We ran r2SCAN meta-GGA on an O atom (bonded to 1 In, 1 Ga and 2 Zn; 2.58 Å from the defect) at an O vacancy holding one H (charge +1; as H on metal; the missing O was bonded to 3 In and 1 Zn; nearest metals In at 1.8 Å, In at 2.5 Å, In at 2.8 Å, In at 2.9 Å and Zn at 3.0 Å) in amorphous InGaZnO<sub>4</sub> with a low mass density of 5.53 g cm⁻³ (remark: not checked against measurements; a learned potential made the glass; without the cell's charged background, about 0.2 eV higher per unit of positive charge; with the core hole its sign may differ) and found that its initial-state oxygen 1s core-electron binding energy minus its mean value in the film without defects is 0.11 eV and its O 1s binding energy shift without final-state effects, relative to the same atom in the absence of the defect is 0.10 eV.